Simulation summary

With r2SCAN+D4, we obtain for ScTeBr in Pmmn a minimum energy spacing between the highest and second-highest valence bands near the band edge of 0.66 eV, a hole effective mass in the lightest direction of 0.20 m_e, a maximum eigenvalue of the hole effective-mass tensor of 48.62 m_e, a separation ΔE between the top valence band and the next lower band at the hole band edge of 0.82 eV, a ratio of largest to smallest in-plane hole effective mass of 2.3 and a hole effective mass along the lightest in-plane direction of 0.20 m_e.
With r2SCAN+D4, we obtain for Mo1 O3 in P2$_{1}$/c a minimum energy spacing between the highest and second-highest valence bands near the band edge of 0.00 eV, a hole effective mass in the lightest direction of 2.28 m_e, a maximum eigenvalue of the hole effective-mass tensor of 29.4 m_e, a separation ΔE between the top valence band and the next lower band at the hole band edge of 0.10 eV and a larger of the average electron and hole effective masses of 3.66 m_e.
With r2SCAN+D4, we obtain for Bi1 Br3 in P2$_{1}$/c a minimum energy spacing between the highest and second-highest valence bands near the band edge of 0.00 eV, a hole effective mass in the lightest direction of 2.45 m_e, a maximum eigenvalue of the hole effective-mass tensor of 12.11 m_e, a separation ΔE between the top valence band and the next lower band at the hole band edge of 0.10 eV and an average in-plane electron effective mass of 0.52 m_e.
With r2SCAN+U+rVV10, we obtain for Cl1 Cr1 O1 in Pmmn a minimum energy spacing between the highest and second-highest valence bands near the band edge of 0.45 eV, a hole effective mass in the lightest direction of 0.58 m_e, a maximum eigenvalue of the hole effective-mass tensor of 2.67 m_e and a separation ΔE between the top valence band and the next lower band at the hole band edge of 0.68 eV.
With r2SCAN+D4, we obtain for Cu2WS4 in P-42m a minimum energy spacing between the highest and second-highest valence bands near the band edge of 0.00 eV, a hole effective mass in the lightest direction of 1.18 m_e, a maximum eigenvalue of the hole effective-mass tensor of 1.34 m_e, a separation ΔE between the top valence band and the next lower band at the hole band edge of 0.00 eV and an average in-plane electron effective mass of 1.36 m_e.
Calculations on Al3 C1 N3 Si1 in Pmn2$_{1}$ with r2SCAN+D4 yield a minimum energy spacing between the highest and second-highest valence bands near the band edge of 0.00 eV, a hole effective mass in the lightest direction of 0.37 m_e and a separation ΔE between the top valence band and the next lower band at the hole band edge of 0.08 eV.
Calculations on Bi1 Cl3 in Pnma with r2SCAN+D4 yield a minimum energy spacing between the highest and second-highest valence bands near the band edge of 0.00 eV, a hole effective mass in the lightest direction of 1.91 m_e, a maximum eigenvalue of the hole effective-mass tensor of 4.29 m_e, a separation ΔE between the top valence band and the next lower band at the hole band edge of 0.05 eV, a larger of the average electron and hole effective masses of 2.40 m_e and an electron–hole mass asymmetry (larger mean mass divided by smaller) of 3.23.
With r2SCAN+D4, we obtain for rhombohedral BiI$_{3}$ in R$\bar{3}$ a minimum energy spacing between the highest and second-highest valence bands near the band edge of 0.01 eV, a hole effective mass in the lightest direction of 2.13 m_e, a maximum eigenvalue of the hole effective-mass tensor of 2.78 m_e, a separation ΔE between the top valence band and the next lower band at the hole band edge of 0.20 eV and an average in-plane electron effective mass of 0.69 m_e.